Simulation summary

According to DFT-HSE06, S on a lattice site in Si (elemental silicon) (charge +1, spin 1/2, about Td symmetry, nucleus: Si with 4 Si at 2.34 to 2.37 Å, 2.34 Å from the atom with the most spin, mean of 12 alike) (remark: the isotropic part lacks core polarization) has a Fermi-contact hyperfine coupling a for silicon-29 of 5.51 MHz and an anisotropic ²⁹Si hyperfine constant b (A∥ = a + 2b) of 0.16 MHz.
At the r²SCAN on HSE06 geometries level, a defect pair of Si on the C site and substitutional Ti on the Si site in 4H-carborundum (4H polytype, charge -1, spin 1/2, on the quasi-cubic site of C and the quasi-cubic site of Si, about Cs symmetry, nucleus: Si with 3 Si at 2.17 Å and 1 Ti at 2.35 Å, part of the defect, 2.35 Å from the atom with the most spin) (remark: a mean over unlike nuclei or directions; the isotropic part lacks core polarization) shows a Fermi-contact hyperfine coupling a for silicon-29 of 24.2 MHz and an anisotropic ²⁹Si hyperfine constant b (A∥ = a + 2b) of 0.32 MHz.